DFT results

Task: estimate the RPBE//r2SCAN+rVV10 result for the reaction Ge (adatom) + Ga (top layer) → Ge (top layer) + Ga (adatom) (an adatom's exchange into the top layer) on clean GaN(10-10) surface (1.32 nm² slab cell) (remark: not checked against measurements).
Answer: forward reaction barrier, Ea,fwd 1.12 eV and reverse reaction barrier 1.74 eV

Task: estimate the optB88-vdW//rev-vdW-DF2 result for the loss of one H atom from adsorbed CH3CHCHC to the Rh(111) surface, leaving CH3CCHC* and H* (remark: the same calculation in rev-vdW-DF2 missed its lab check).
Answer: intrinsic activation energy of the surface step, from the adsorbed reactant 0.67 eV

Task: estimate the PBE0-D3(BJ)//ωB97X-D3(BJ) result for the gas-phase dissociative ionization e⁻ + Y(EtCp) → Y⁺ + EtCp + 2 e⁻ (remark: not checked against measurements; a ground state's spin is unsure).
Answer: thermochemical threshold Eth(0 K) 10.15 eV

Task: estimate the CCSD(T)//ωB97X-D3(BJ) result for the gas-phase dissociative electron attachment e⁻ + Mg(OEt) → Mg + OEt⁻ (remark: not checked against measurements).
Answer: thermochemical threshold Eth(0 K) 0.91 eV

Q: What does DFT-r2SCAN give for a Ga atom (bonded to 5 O; 3.61 Å from the defect) at interstitial H (charge -1; as H on metal; nearest metals Ga at 1.6 Å, Ga at 2.1 Å, Zn at 2.9 Å, Ga at 3.2 Å and Ga at 3.2 Å) in amorphous In-Ga-Zn oxide (In:Ga:Zn = 2:1:2) (remark: not checked against measurements; a learned potential made the glass; usually not the lowest form at this charge; without the cell's charged background, about 0.2 eV higher per unit of positive charge; with the core hole its sign may differ)?
A: The Ga 1s binding energy shift in the initial-state approximation, relative to the Ga mean in the pristine film is -0.01 eV and the initial-state chemical shift of the Ga 1s XPS binding energy from the same atom's defect-free value is 0.00 eV.

Q: What does scalar-relativistic r2SCAN give for an isolated system of one neutral argon atom and one neutral lead atom (lowest electronic state identified)?
A: The energy of the highest occupied orbital at an internuclear distance of 1.3 Å is -3.74 eV, the energy of the highest occupied orbital at an internuclear distance of 1.4 Å is -3.69 eV, the energy of the highest occupied orbital at an internuclear distance of 1.5 Å is -3.64 eV, the energy of the highest occupied orbital at an internuclear distance of 1.6 Å is -3.61 eV, the energy of the highest occupied orbital at an internuclear distance of 1.8 Å is -3.61 eV and the energy of the highest occupied orbital at an internuclear distance of 2 Å is -3.67 eV.

Task: estimate the HSE06 on r2SCAN geometries result for an In atom (bonded to 6 O; 2.66 Å from the defect) at an O vacancy holding two H (charge +2; as one H on metal and a hydroxyl; the missing O was bonded to 1 In and 2 Ga; nearest metals In at 1.8 Å, Ga at 1.8 Å, Ga at 2.7 Å, Ga at 2.9 Å and Ga at 3.5 Å) in amorphous In-Ga-O with In:Ga = 3:1 (remark: such values missed their lab check, which had only other elements; a learned potential made the glass).
Answer: ¹¹⁵In nuclear quadrupole coupling constant (C_Q) 146 MHz

Q: What does HISS give for Hf-site Cu (CuHf) in baddeleyite-type HfO2 (M_tot = 2 μ_B at q = -1, M_tot = 1 μ_B at q = -2, metastable state at q = -1) (remark: such values missed their lab check)?
A: The reorganisation energy λ for q = -1, starting at the q = -2 equilibrium geometry is 1.42 eV, the HR factor, q = -1, starting at the q = -2 geometry is 45, the effective phonon energy ħΩ in charge state -1, along the -1/-2 configuration coordinate is 27 meV, the reorganisation energy λ for q = -2, starting at the q = -1 equilibrium geometry is 1.55 eV, the HR factor, q = -2, starting at the q = -1 geometry is 47 and the effective phonon energy ħΩ in charge state -2, along the -1/-2 configuration coordinate is 29 meV.

Q: What does harmonic transition-state theory on optB88-vdW//rev-vdW-DF2 give for the reaction SiH3Br* → SiH3* + Br* on Mo(111) (remark: the same calculation in rev-vdW-DF2 missed its lab check on barriers; it probably has a faster way to split; no saddle was found on the path)?
A: The 200 °C forward rate constant, log10(k/s⁻¹) is 13.0, the 300 °C forward rate constant, log10(k/s⁻¹) is 13.1, the 400 °C forward rate constant, log10(k/s⁻¹) is 13.1, the log10 of the reverse rate constant in s⁻¹ at 300 °C, per site at unit coverages is -4.0 and the log10 of the reactive uptake coefficient per gas-surface collision at T = 300 °C is 0.0.

Q: What does DFT-r2SCAN give for shear displacement by [001] across the (110) plane in AlRu (space group Pm-3m, #221) (remark: not checked against measurements; this method probably overstates the magnetism; the true top may lie between two points)?
A: The unstable stacking fault energy γ_usf with in-plane relaxation also allowed is 1025 mJ/m² and the normalized displacement at the GSFE curve maximum, with sideways relaxation also allowed is 0.3.

Q: What does r2SCAN+rVV10 give for the reaction Mo(cht)(CO)3 → C10H7MoO3* + H* (by C-H scission; Mo(cht)(CO)3 = tricarbonyl(cycloheptatriene)molybdenum) on clean Pt(111) surface (lateral cell area: 1.07 nm²) (remark: not checked against measurements; its electronic state is in doubt)?
A: The energy of the adsorbed products relative to the separated reactants is -3.84 eV.

Task: estimate the transition-state theory on rev-vdW-DF2//r2SCAN+rVV10 result for the etch step H2O2(g) → OH (on its neighbour Si) + OH (on the site's own Si), with the surface's Si-Si (the named bond) parted, which frees SiF3(OH) (the first reaction of H2O2 near the Si-Si back bond of (*Si)SiF3; once the site has reacted with 2 HF) on Si(111) with one H bonded to every outermost Si atom (lateral cell area of 1.15 nm²) (remark: r2SCAN+rVV10 missed its lab check on barriers; another bond may react more easily).
Answer: log10 of the rate per vacant site in s⁻¹ for barrier crossing from the gas phase, 1 Torr and 25 °C -4.5, log10 of the rate per vacant site in s⁻¹ for barrier crossing from the gas phase, 1 Torr and 250 °C -1.8, log10 of the rate per vacant site in s⁻¹ for barrier crossing from the gas phase, 1 Torr and 600 °C -0.1, lg(k/s⁻¹) at 25 °C, reactant already adsorbed 2.4 and lg(k/s⁻¹) at 250 °C, reactant already adsorbed 6.5

Q: What does DFT-HSE06 give for Ga on Si's site next to P on Si's site in alpha-quartz SiO2 (space group P3221) (charge -1, spin 1/2, about C1 symmetry, nucleus: O with 1 P at 1.60 Å and 1 Si at 1.61 Å, 1.6 Å from the atom with the most spin) (remark: this charge is never the stable one)?
A: The p-projected spin magnetization within the atom's PAW sphere is 0.016 electrons.

Task: estimate the r2SCAN+rVV10 result for calcium-doped ZrO2 in the polar Pca2_1 phase, Ca on 3.12% of cation sites with compensating V_O on 1.56% of O sites ((111) layer under equibiaxial strain of +1%, one Zr31CaO63 special quasi-random cell, domain-wall-free switching with interchange of spacer and polar sublayers).
Answer: V‡ per cation site 34.34 Å³ and calculated band gap (at the transition state) 4.19 eV

Q: What does ωB97M-V//ωB97X-D3(BJ) give for the gas-phase dissociation W(tBu)F5 → WF5 + tBu (remark: not checked against measurements)?
A: The dissociation energy at 0 K is 1.66 eV.

Task: estimate the r2SCAN-D4//ωB97X-D3(BJ) result for gaseous SiBr2I2 (name: dibromodiiodosilane) (remark: not checked against measurements).
Answer: adiabatic ionization potential with rearrangement of the cation 9.14 eV, EA (vertical) 0.68 eV, electron affinity E(optimized neutral) − E(optimized anion) 1.81 eV and VDE of the anion 2.80 eV